alpha-germanium monotelluride, biaxially strained by -0.8% in the (10-10) plane / DFT (r2SCAN) / lattice parameter c: 10.93 Å / calculated density: 6.029 g cm⁻³ / average nearest-neighbor distance: 2.806 Å / shortest Ge–X distance (X in the first shell): 2.806 Å / longest Ge–X distance (X = first-shell neighbor): 3.271 Å; vs lab value: unstrained GeTe (R3m): density = 6.19 g/cm³ (298 K); unstrained GeTe (trigonal, R3m): c = 10.66 Å
SrBaGe (F-43m, #216) / DFT (r2SCAN) (remark: without LO-TO splitting) / highest Γ-point phonon frequency: 115 cm⁻¹
SnSi5N8 (Pm, #6) / DFT (LDA) / E_f: -1.16 eV/atom
Ga2Rh2Ge (P-3m1, #164) / DFT-PBEsol / bulk modulus B0: 158 GPa
CuPdTiY (F-43m, #216) / SevenNet-0 (machine-learned potential) (remark: doubtful: the cell is unstable against strain in DFT) / bulk modulus B0: 94 GPa
Na3HF2 (Immm), +1.6% uniaxial strain along [001], other dimensions held / DFT-PBEsol / softest optical mode frequency at q = 0 (negative if unstable): 146.3 cm⁻¹ / mean electronic dielectric constant ε∞: 2.231 / long-wavelength index of refraction (isotropic average): 1.494
Zr2TiPt (P4/mmm) / DFT-PBEsol / V/N: 18.6 A^3/atom
Ti4SiC3 (Pm-3m, #221) / PET-MAD-S 1.6 (machine-learned potential) / V/N: 11.7 A^3/atom